When a surface O atom (bonded to Hf, and to Ti of the adsorbate; accepting an H bond from O; 0.1 Å above the adsorbate-free surface's top heavy atom) beside the adsorbed product of the step O-H* + TiCl4 → O-TiCl3* + HCl on (-111)-oriented monoclinic HfO<sub>2</sub> after surface hydroxylation (2.3 × 10¹⁴ terminal and 2.3 × 10¹⁴ bridging OH groups/cm²) (surface coverage 0.76 nm⁻²) is calculated with r2SCAN on r2SCAN+rVV10 geometries (remark: the product may have lower forms), the Bader charge of O (ground state) is -1.09 e and the Bader charge of O (with the core hole, counting its charge) is -0.70 e.
We ran hybrid DFT (HSE06) on a vacancy of In in zinc-blende InP in F-43m (charge -2, spin 1/2, about C3v symmetry, nucleus: P with 4 In at 2.56 to 2.58 Å, 4.08 Å from the atom with the most spin, mean of 3 alike) (remark: the isotropic part lacks core polarization) and found that its isotropic ³¹P hyperfine coupling a is 35.0 MHz and its axial ³¹P hyperfine coupling b (A∥ = a + 2b) is 14.7 MHz.